CH3CH2OH* dissociation to CH3CHOH* + H* at the (0001) surface of ruthenium; RPBE//rev-vdW-DF2 (remark: not checked against measurements); reaction energy at infinite separation of the adsorbed species 0.09 eV
the reaction BH2OH* → BHOH* + H* on Mo(110); optB88-vdW//rev-vdW-DF2 (remark: not checked against measurements); reaction energy at infinite separation of the adsorbed species -0.03 eV
the reaction Ta(CH3)3Cl2* + H* → Ta(CH3)2Cl2* + CH4* on Si-terminated TaSi2(10-12); optB88-vdW//rev-vdW-DF2 (remark: this method puts whole depositions too far uphill; the surface itself rearranges); reaction energy at infinite separation of the adsorbed species -0.75 eV
methylated amorphous SiO2 (a model of SiOCH), with 2.8 Si-CH3 and 1.4 OH per nm², reaction C-H* + RuO4 → C-(RuO4·H)* at a full inhibitor layer of octylphosphonic acid (bound by OctPO3H2 + OH* → PC8H18O3* + H2O; 0.7 per nm²), 1.45 nm² cell; ωB97M-V//r2SCAN+rVV10 (remark: not checked against measurements; one patch of a glass that a learned potential made; the slab may have a lower form); ΔEr for forming the adsorbed products from the non-interacting reactants -2.19 eV
CFCOH* dissociation to CFCO* + H* at the (211) surface of rhodium; r2SCAN+rVV10//rev-vdW-DF2 (remark: not checked against measurements; the slab's lower magnetic state isn't used); reaction energy at infinite separation of the adsorbed species -0.37 eV
amorphous Si28B6P4O75 (BPSG, 3 B : 2 P : 14 Si), reaction B-O + HF → B-F + H-O of one molecule with one B-O bond, one typical scissile bond of 1.36 Å, first coordination shell of the attacked B: 3 O, of the leaving O: 1 B and 1 Si subtending 124°; r2SCAN+rVV10 (remark: this method missed its lab check on reaction energies; the glass is a bond-switching model; the attacked bond doesn't fully break); reaction energy ΔE referenced to the isolated molecule and the bare glass, negative if favorable -0.31 eV